- Cu (Fm-3m), free-standing 1.24 nm thick (111) film, 6 atomic layers, with 9 F atoms/nm² adsorbed in an ordered layer on the top face: r2SCAN meta-GGA (remark: this method missed its lab check on elements' work functions) average work function of the top and bottom surfaces 5.70 eV
- pseudomorphic Ti on clean cubic TaN(100), 2-ML overlayer: r²SCAN+rVV10 (remark: a soft, vacancy-free slab, unlike the real crystal; the slab's layers can slide, which moves energies by 0.2 eV) work function, φ 3.34 eV, shortest adlayer–N(substrate) interatomic distance, first adlayer 2.15 Å, first-layer Bader charge per atom 0.70 e, surface-layer spin moment per atom, magnitude, from Hirshfeld analysis 0.01 Bohr magnetons, first moment of the top layer's d-projected DOS relative to E_F 1.21 eV
- coherent epitaxial Ru layer on an fcc Co(111) substrate, 1 ML coverage: r²SCAN+rVV10 work function, φ 5.39 eV, shortest adlayer–Co(substrate) interatomic distance, first adlayer 2.56 Å, first-layer Bader charge per atom -0.13 e, surface-layer spin moment per atom, magnitude, from Hirshfeld analysis 0.01 Bohr magnetons, first moment of the top layer's d-projected DOS relative to E_F -1.86 eV
- initially pristine TiN (100), with 8.4 N per nm² replaced by O, 0.71 nm² surface cell: rev-vdW-DF2//r²SCAN+rVV10 E_vac − E_F 2.83 eV, work function change upon surface modification -0.35 eV
- pseudomorphic Ru/Cu(100), 2-ML overlayer: r²SCAN+rVV10 work function, φ 5.01 eV, shortest adlayer–Cu(substrate) interatomic distance, first adlayer 2.65 Å, first-layer Bader charge per atom 0.02 e, surface-layer spin moment per atom, magnitude, from Hirshfeld analysis 0.13 Bohr magnetons, first moment of the top layer's d-projected DOS relative to E_F -1.72 eV
- one W atom on substrate-free monolayer 1H-TaS2 with one vacant Ta site, adsorption geometry, 47-atom sheet under periodic boundary conditions: rev-vdW-DF2 work function of the atom-bearing side 6.09 eV
- C2H5/Ir(111), surface cell area 1.03 nm²: rev-vdW-DF2 electron work function at a surface coverage of 1.0 nm⁻² 5.36 eV, mean Bader partial charge summed over each adsorbate, at 1.0 adsorbates per square nanometer -0.06 e, electron work function at a surface coverage of 1.9 nm⁻² 5.08 eV, mean Bader partial charge summed over each adsorbate, at 1.9 adsorbates per square nanometer -0.08 e, electron work function at a surface coverage of 2.9 nm⁻² 4.87 eV, mean Bader partial charge summed over each adsorbate, at 2.9 adsorbates per square nanometer -0.09 e
- NiAl (Pm-3m, cubic), isolated 1.82 nm thick (110) slab, 9 monolayers: PBEsol on rescaled r²SCAN geometries (remark: this method missed its lab check on elements' work functions) electron work function 4.84 eV
- Pd2Si (P-62m), free-standing 0.55 nm thick (0001) film, 3 atomic layers, both faces Pd/Si-terminated and cut 1.75 Å above the next Pd/Si layer: r2SCAN meta-GGA (remark: this method missed its lab check on elements' work functions) electron work function 4.55 eV
- Al3Sc (Pm-3m, cubic), isolated 0.72 nm thick (110) slab, 5 atomic planes, top and bottom surfaces terminated by aluminum: RPBE on rescaled r²SCAN geometries (remark: this method missed its lab check on elements' work functions) electron work function 4.02 eV
- one Mo atom on free-standing monolayer 1H-NbS2 with one S vacancy in the upper face, where it lands from above, in a periodic sheet of 47 atoms: rev-vdW-DF2 work function of the atom-bearing side 5.80 eV
- adlayer of Cp on Mo/N-terminated β-Mo2N(001), surface cell area 1.62 nm²: rev-vdW-DF2 electron work function at a surface coverage of 0.6 nm⁻² 3.90 eV, mean Bader partial charge summed over each adsorbate, at 0.6 adsorbates per square nanometer -0.76 e, electron work function at a surface coverage of 1.2 nm⁻² 3.72 eV, mean Bader partial charge summed over each adsorbate, at 1.2 adsorbates per square nanometer -0.79 e, electron work function at a surface coverage of 1.9 nm⁻² 3.54 eV, mean Bader partial charge summed over each adsorbate, at 1.9 adsorbates per square nanometer -0.81 e
- an adlayer of CH3 on Si-terminated C49-TiSi2(021) (axes a < c < b), 1.36 nm² cell: rev-vdW-DF2 electron work function at a surface coverage of 7.4 nm⁻² 3.76 eV, mean Bader partial charge summed over each adsorbate, at 7.4 adsorbates per square nanometer -0.67 e, electron work function at a surface coverage of 8.8 nm⁻² 3.67 eV, mean Bader partial charge summed over each adsorbate, at 8.8 adsorbates per square nanometer -0.67 e
- F-covered RuAl(110) at a coverage of 12.0 F atoms/nm², starting from the clean surface, 1.00 nm² surface cell: r²SCAN+rVV10 (remark: a rebuilt layer, which a real surface needn't reach; r2SCAN+rVV10's magnetism here may be an artefact; this method missed its lab check on level shifts) E_vac − E_F 5.19 eV, work function change upon surface modification 0.36 eV
- lone Ru atom on free-standing graphene with a triangular tetravacancy (central C and its three neighbours missing) singly H-terminated at its 6 rim sites, adsorption geometry, 74-atom sheet under periodic boundary conditions: r²SCAN+rVV10 work function of the atom-bearing side 4.00 eV
- pseudomorphic Mo on Ta(100), 3 monolayers: r²SCAN+rVV10 work function, φ 3.82 eV, shortest adlayer–Ta(substrate) interatomic distance, first adlayer 2.78 Å, first-layer Bader charge per atom -0.25 e, surface-layer spin moment per atom, magnitude, from Hirshfeld analysis 1.07 Bohr magnetons, first moment of the top layer's d-projected DOS relative to E_F -0.01 eV